First-principles data

With r2SCAN meta-GGA, we obtain for the rhombohedral Ru5Co (10-10) surface (R32, No. 155) (t_film = 6.6 Å) a mean distance to the nearest neighbour of 2.543 Å, a distance between the film's outermost nuclei of 5.208 Å and a shortest distance between two atoms of 2.497 Å.
Calculations on ZrCo2Zn (Fm-3m) with r2SCAN meta-GGA yield a lattice constant a of 5.982 Å.
With DFT (PBEsol), we obtain for the (001) surface of CaGa2Al (Pnma) (11.2 Å film) a density of states within about 0.2 eV of the Fermi level of 0.321 states/eV per atom.
Calculations on neutral Ga_In (site 1 of 2) in monoclinic In2GaAs3 (P2_1, No. 4) (pure-element reservoirs, 24-atom supercell) with PET-OMat-S+D3(BJ) (machine-learned potential) yield a formation energy of -0.12 eV.
With HSE12s, we obtain for the hexagonal VMoN2 (11-20) surface (P-6m2, No. 187) (t_film = 7.0 Å) a density of states within about 0.2 eV of the Fermi level of 0.283 states/eV per atom.
Calculations on Ta5WTiC7 (R3m) with HSEsol yield a density of states within about 0.4 eV of the Fermi level of 0.270 states/eV per atom.
Calculations on tetragonal Au8Ge (I4/mmm, No. 139) with PET-OMat-S (machine-learned potential) yield a lowest optical phonon at the zone centre (negative if imaginary) of 33.06 cm⁻¹.
Calculations on Mn substituting for Ni (10-fold site) in VNi5In (P4/mmm) (1 in 20) with r2SCAN meta-GGA yield a density of states within about 0.4 eV of the Fermi level of 0.685 states/eV per atom, a spin polarisation near the Fermi level of -23.67 %, a net spin moment of the cell of 2.425 μB and a largest spin moment on one atom of 3.592 μB.
With r2SCAN meta-GGA, we obtain for orthorhombic Be2Cu4SiGeSe8 (Imm2, No. 44) a density of 5.188 g/cm³, a mean distance to the nearest neighbour of 2.308 Å, a lattice constant a of 7.581 Å, a lattice constant b of 7.614 Å, a lattice constant c of 11.14 Å and a mean distance from Si to its 4 nearest neighbours of 2.338 Å.
Calculations on tetragonal CrCo4Ga3 (P4/mmm, No. 123) with DFT (PBEsol) yield a formation energy of -0.21 eV per atom.
Calculations on orthorhombic Lu6PS4 (Cmcm, No. 63) with r2SCAN+rVV10 yield a volume of 20.0 Å³ per atom.
Calculations on orthorhombic HfScAs (Pmm2, No. 25) with DFT (PBEsol) (remark: doubtful: two programs disagree under PBEsol) yield an extinction coefficient at 589 nm of 2.534.
With MACE-MPA-0 (machine-learned potential), we obtain for monoclinic LiRuO3 (C2/m, No. 12) a shear modulus (Hill average) of 31.98 GPa, a Young's modulus (Hill average) of 83.14 GPa and a Poisson's ratio (Hill average) of 0.300.
Calculations on the tetragonal Ti4NiZn (101) surface (P4/mmm, No. 123) (t_film = 11.4 Å) with HISS yield a work function of 3.12 eV.
With HSE06 hybrid DFT, we obtain for Se_S (next to 4 Zn) in trigonal MgZn2S3 (P31m, No. 157) (1 of 18 replaced) a calculated widest gap near the Fermi level of 3.662 eV and a calculated gap between filled and empty levels of 3.662 eV.
With r2SCAN meta-GGA, we obtain for Bi substituting for Mo in 3R-MoS2 (R3m) (1 in 12) a calculated gap between filled and empty levels of 0.000 eV.